1. Ru at the Σ11 (332)[1-10] symmetric tilt grain boundary in fcc Cu, substituting for Cu, 0.83 solute atoms per nm²: r2SCAN meta-GGA shortest Ru–Cu interatomic distance 2.53 Å, Bader charge of the Ru solute -0.20 e, Δδn (normal expansion, relative to clean GB) 0.00 Å